First-principles data

4H-SiC (P63mc) with N on 2.08% of the Si sites (1.0×10²¹ cm⁻³), periodic array of neutral dopants, site beside 4 C (hexagonal), at the undoped r2SCAN lattice, site symmetry 3m, no spin-orbit coupling
functional: TASK on r2SCAN geometries
remark: not checked against measurements; another form is close in energy, and other methods may prefer it
projection of the CBM state onto N: 2.1 %
conduction-band-edge spin splitting ΔEc (minority − majority): 0.013 eV

c-Si (Fd-3m) containing 1.5×10²¹ N atoms per cm³ on lattice sites (3.12 at.%), neutral dopants in a periodic supercell, lattice constants fixed at the undoped r2SCAN values, 3m site symmetry, without SOC
functional: r2SCAN meta-GGA
remark: not checked against measurements; another form is close in energy, and other methods may prefer it
projection of the CBM state onto N: 6.2 %
conduction-band-edge spin splitting ΔEc (minority − majority): -0.301 eV

heavily doped SiGe (F-43m) with 0.926% substitution of Si by N ([N] = 2.2×10²⁰ cm⁻³), ordered-alloy model without spin-orbit coupling, periodic arrangement of neutral dopant atoms, undoped bulk r2SCAN cell dimensions
functional: r2SCAN meta-GGA
remark: not checked against measurements
projection of the CBM state onto N: 1.2 %
conduction-band-edge spin splitting ΔEc (minority − majority): 0.006 eV